{"formula": "Co4Au5", "sg": "I4/mmm", "case": "spins alternating (001) planes", "xc": "DFT (PBEsol)", "density of states N(E) averaged over approximately EF ± 0.4 eV [states/eV per atom]": 1.394, "maximum atom-resolved spin moment [μ_B]": 1.666, "E − E(FM start) [meV per Co atom]": 193.1}
{"formula": "tetragonal AuPd5P", "sg": "P4/mmm, #123", "xc": "PET-MAD-S 1.6 (machine-learned potential)", "bulk modulus K [GPa]": 161}
{"formula": "monoclinic TiCdSi2O7", "sg": "C2, #5", "xc": "DFT (PBEsol)", "remark": "doubtful", "mh* (harmonic average over directions) [m_0]": 2.716}
{"formula": "orthorhombic Au2SiSe3", "sg": "Cmc21, #36", "xc": "DFT (PBEsol)", "atomic volume [Å3/atom]": 25.3}
{"formula": "orthorhombic TaAsTe", "sg": "Immm, #71", "xc": "PET-MAD-S 1.6 (machine-learned potential)", "remark": "without LO-TO splitting", "highest phonon wavenumber at q = 0 (without LO–TO splitting) [1/cm]": 231}
{"formula": "CaMgGe", "sg": "P-62m", "xc": "DFT (PBEsol)", "G_VRH [GPa]": 43.81, "VRH Young's modulus [GPa]": 102.0, "C11 [GPa]": 106.0, "C12 [GPa]": 20.32, "C13 [GPa]": 24.79, "C33 [GPa]": 103.5}
{"formula": "orthorhombic BiGa2Sr2", "sg": "Cmmm, #65", "case": "+3% (001) biaxial strain, out-of-plane dimension fixed", "xc": "HSE06 hybrid DFT", "density of states N(E) averaged over approximately EF ± 0.2 eV [states/eV per atom]": 0.451, "E_strain [meV per atom]": 14.26, "average in-plane normal stress (+ tensile, − compressive) [GPa]": 2.425}
{"formula": "KSbF6", "sg": "Fm-3m", "case": "+1% uniaxial strain along [001]", "xc": "r2SCAN meta-GGA", "E_strain [meV per atom]": 0.021, "σ_uniaxial (tensile > 0) [GPa]": 0.441}
{"formula": "monoclinic AgScSrTe3", "sg": "P21/m, #11", "xc": "DFT-LDA", "remark": "doubtful: it includes the strain energy of another functional's geometry", "E_form [eV per atom]": -1.11}
{"formula": "orthorhombic Ni4PdPtRu2", "sg": "Pmm2, #25", "xc": "MACE-MPA-0 (machine-learned potential)", "G_VRH [GPa]": 92.74, "VRH Young's modulus [GPa]": 245.0, "Poisson's ratio (Hill)": 0.321, "longitudinal acoustic velocity (polycrystalline average) [km s⁻¹]": 5.454, "aggregate shear-wave velocity VS [km s⁻¹]": 2.802, "Debye temperature (elastic) [K]": 397.6}
{"formula": "tetragonal AuRh6Cr", "sg": "P4/mmm, #123", "xc": "PBEsol+DMFT", "maximum PM-phase persistent d-shell moment [μ_B]": 0.784, "maximum equal-time d-shell moment [μ_B]": 2.244, "quasi-particle mass in units of the bare band mass": 1.344}
{"formula": "monoclinic Al4Co4MoNbTi2", "sg": "Cm, #8", "xc": "vdW-DF2", "E_form [eV per atom]": -0.35}